Within LDA, TaZrNb2W2 in Pmma is found to have a N(E) within ~0.4 eV of EF of 0.602 states/eV per atom. Within PBE, the (10-10) surface of TiPdGe in P-62m (7.6 Å film) (remark: doubtful) is found to have a N(E) within ~0.2 eV of EF of 0.624 states/eV per atom.